DFT results

crystal & functional & calculated band gap E$_g$ [eV] & lab value \\
\hline
tetragonal strontium hafnate & DD-r²SCANH with spin-orbit coupling & 6.74 & SrHfO3 (cubic perovskite, Pm-3m): band gap 6.1 eV \\